hybrid DFT (HSE06) predicts that Sn on Ga's site with added H near the interface of amorphous Al2O3 on β-Ga2O3(-201) (0.5 Å deep, β-Ga2O3 side of interface 1) (remark: one site in one model; includes a wider rearrangement of the stack; not checked against measurements) has a binding energy (positive if bound) relative to interstitial H 4.3 Å into the β-Ga2O3 (Fermi level at the CBM of β-Ga2O3) of 1.87 eV.